Computed values

According to r2SCAN+rVV10 with HSE06 band edges, a chromium substitutional on magnesium in AgAlMg2Se4 (I-42m) has a unpaired electrons (charge +2) of 2, a unpaired electrons (charge +1) of 3, a unpaired electrons (charge 0) of 4 and a unpaired electrons (charge -1) of 5.
At the r2SCAN with HSE06 band edges level, the tantalum interstitial in cubic scandium oxide (Ia-3) shows a unpaired electrons (charge +5) of 0.00, a unpaired electrons (charge +4) of 1, a unpaired electrons (charge +3) of 2, a unpaired electrons (charge +2) of 3, a unpaired electrons (charge +1) of 0.00 and a unpaired electrons (charge 0) of 1.
According to r2SCAN with HSE06 band edges, Ta on Ti's site in BaTiO3 (Amm2) (remark: further charges may be stable; By its imaginary polar vibration the perfect crystal would distort at 0 K, and these numbers are for the undistorted form) has a unpaired electrons (charge +1) of 0.00 and a unpaired electrons (charge 0) of 1.
According to r2SCAN with HSE06 band edges, Sr vacancy in SrSi7N10 (Pc) has a unpaired electrons (charge -1) of 1 and a unpaired electrons (charge -2) of 0.00.
According to r2SCAN with HSE06 band edges, a nitrogen substitutional on oxygen in zircon lutetium orthovanadate has a unpaired electrons (charge +1) of 2, a unpaired electrons (charge 0) of 1 and a unpaired electrons (charge -1) of 0.00.
At the r2SCAN+rVV10 with HSE06 band edges level, an iodine substitutional on selenium in Al2BiSe4 (P4/nnc) shows a unpaired electrons (charge +1) of 0.00, a unpaired electrons (charge 0) of 1 and a unpaired electrons (charge -1) of 0.00.
According to r2SCAN with HSE06 band edges, an oxygen vacancy in RTP (rubidium titanyl phosphate) (site 4a at 0.22 0.55 0.68) (remark: further charges may be stable) has a unpaired electrons (charge +2) of 0.00 and a unpaired electrons (charge +1) of 1.
According to r2SCAN+rVV10 with HSE06 band edges, a magnesium substitutional on aluminum in AlAs3Sr3 (Cmce) (remark: further charges may be stable) has a unpaired electrons (charge 0) of 1 and a unpaired electrons (charge -1) of 0.00.
At the r2SCAN with HSE06 band edges level, Ag on Rh's site in delafossite AgRhO2 (R-3m) shows a unpaired electrons (charge +1) of 1, a unpaired electrons (charge 0) of 2, a unpaired electrons (charge -1) of 1 and a unpaired electrons (charge -2) of 0.00.
At the r2SCAN with HSE06 band edges level, Al on Ti's site in Cu2TiSe3 (C2/m) shows a unpaired electrons (charge 0) of 1 and a unpaired electrons (charge -1) of 0.00.
At the r2SCAN with HSE06 band edges level, a magnesium antisite on the barium site in norsethite barium magnesium carbonate (R-3c) (remark: further charges may be stable) shows a unpaired electrons (charge +1) of 1 and a unpaired electrons (charge 0) of 0.00.
At the r2SCAN with HSE06 band edges level, a zinc substitutional on titanium in rutile titanium dioxide (P4_2/mnm) shows a unpaired electrons (charge +1) of 1, a unpaired electrons (charge 0) of 0.00 and a unpaired electrons (charge -2) of 0.00.
At the r2SCAN with HSE06 band edges level, a nitrogen substitutional on tellurium in yttrium oxytelluride (I4/mmm) shows a unpaired electrons (charge +1) of 0.00, a unpaired electrons (charge 0) of 1 and a unpaired electrons (charge -1) of 0.00.
At the r2SCAN with HSE06 band edges level, Mg on Al's site in Zn2AlO2N (Cmc21) (remark: further charges may be stable) shows a unpaired electrons (charge 0) of 1 and a unpaired electrons (charge -1) of 0.00.
At the r2SCAN with HSE06 band edges level, a lanthanum antisite on the niobium site in Ba2LaNbO6 (C2/m) (remark: further charges may be stable) shows a unpaired electrons (charge -1) of 1 and a unpaired electrons (charge -2) of 0.00.
At the r2SCAN with HSE06 band edges level, a bismuth substitutional on gallium in monoclinic gallium oxide (site 4i at 0.34 0 0.19) (remark: further charges may be stable) shows a unpaired electrons (charge +2) of 0.00, a unpaired electrons (charge +1) of 1 and a unpaired electrons (charge 0) of 0.00.
At the r2SCAN with HSE06 band edges level, a potassium substitutional on barium in Ba4O10Sn3 (I4/mmm) (site 4e at 0 0 0.3) (remark: further charges may be stable) shows a unpaired electrons (charge 0) of 1 and a unpaired electrons (charge -1) of 0.00.
At the r2SCAN with HSE06 band edges level, a lithium antisite on the tantalum site in LiO8Ta3 (C2/c) (site 8f at 0.24 0.09 0.75) shows a unpaired electrons (charge +4) of 0.00, a unpaired electrons (charge +3) of 1, a unpaired electrons (charge +1) of 1, a unpaired electrons (charge 0) of 0.00, a unpaired electrons (charge -1) of 1 and a unpaired electrons (charge -2) of 0.00.
According to r2SCAN with HSE06 band edges, a magnesium substitutional on aluminum in Al4Ba6O15Sc2 (P2/c) (site 4g at 0.25 0.25 0.05) (remark: further charges may be stable) has a unpaired electrons (charge 0) of 1 and a unpaired electrons (charge -1) of 0.00.
According to r2SCAN with HSE06 band edges, Ga vacancy in InGa3N4 (Cm) (site 2a at 0.75 0 0.09) (remark: further charges may be stable) has a unpaired electrons (charge +3) of 0.00, a unpaired electrons (charge +2) of 1, a unpaired electrons (charge +1) of 0.00, a unpaired electrons (charge -1) of 2, a unpaired electrons (charge -2) of 1 and a unpaired electrons (charge -3) of 0.00.
At the r2SCAN with HSE06 band edges level, Ca vacancy in Ca2Al2Sn2O9 (Pbcn) shows a unpaired electrons (charge -1) of 1 and a unpaired electrons (charge -2) of 0.00.
At the r2SCAN with HSE06 band edges level, an aluminum substitutional on zinc in Mg2S2SeZn (Cmc2_1) (remark: further charges may be stable) shows a unpaired electrons (charge +1) of 0.00 and a unpaired electrons (charge 0) of 1.
At the r2SCAN with HSE06 band edges level, a lithium substitutional on mercury in ordered Mg0.75Hg0.25S (Pmn2_1) shows a unpaired electrons (charge +1) of 0.00, a unpaired electrons (charge 0) of 1 and a unpaired electrons (charge -1) of 0.00.
At the r2SCAN with HSE06 band edges level, Al vacancy in 2H-CuAlO2 (P63/mmc) (remark: further charges may be stable) shows a unpaired electrons (charge -2) of 1 and a unpaired electrons (charge -3) of 0.00.